DFT results

Compound & Space group & System & Functional & Remark & Result \\
\hline
MgMnTeO$_{6}$ & P312, no. 149 & point defect Mn$_{i}^{×}$, 27 atoms per supercell & r2SCAN meta-GGA & not the ground state & net magnetic moment of the simulation cell (spin only) 10 μ_B; maximum spin magnetic moment on a single atom 2.569 μ_B \\
Co$_{3}$Ni$_{4}$ & I4/mmm, no. 139 & point defect Zn$_{Co}$ (next to 4 Co and 8 Ni), 16.7% Zn-doped & r2SCAN meta-GGA & - & a 2.487 angstrom; lattice parameter c 24.37 angstrom; mean distance between the dopant and its 12 nearest neighbours 2.495 angstrom; ΔV$_{atom}$/V$_{atom}$ 1.587 % \\
NbIr$_{2}$Cu & - & (100) surface slab, t$_{film}$ ≈ 8 Å, surface ∥ parent {110}_tet, Pd replacing the outermost Cu & HSEsol+SOC & - & vacuum work function 4.85 eV \\
Gd$_{2}$V$_{2}$O$_{7}$ & P-1, no. 2 & point defect v$_{V}^{×}$ (4-fold site), 44 atoms per supercell & DFT (PBEsol) & not the ground state & mean outward displacement of first-shell atoms from the defect site 0.183 angstrom; largest host-atom relaxation distance 0.537 angstrom \\
Pb4CdS5 & Immm & (100) surface, 8.2 Å film & r2SCAN meta-GGA & doubtful: the cells may differ in a second way, such as a distortion that only some of them made, so their differences needn't come from the stated change & ⟨d$_{NN}$⟩ 2.644 angstrom \\
defect pyrochlore KNbO$_{3}$ & - & - & evGW0@PBEsol & - & calculated width of the largest electronic gap close to E$_{F}$ 4.011 eV; calculated E$_{LUMO}$ − E$_{HOMO}$ 4.011 eV \\
WMoAl$_{2}$ & P4mm, no. 99 & (110) surface plane, t$_{film}$ = 4.6 Å & r2SCAN meta-GGA & - & calculated band gap E$_{g}$ 0.00 eV \\
Ta$_{4}$VCrC$_{4}$ & R-3m, no. 166 & - & r2SCAN meta-GGA & - & a 3.101 angstrom; lattice parameter c 43.01 angstrom \\